Simulation summary

| formula | symmetry | theory | G [GPa] | Young's modulus [GPa] |
|---|---|---|---|---|
| HgAl2O4 | Fd-3m | r²SCAN+rVV10 | 59 | 162 |